When TaW2N3 (#155) is calculated with r2SCAN, the density of states within about 0.2 eV of the Fermi level is 0.449 states/eV per atom.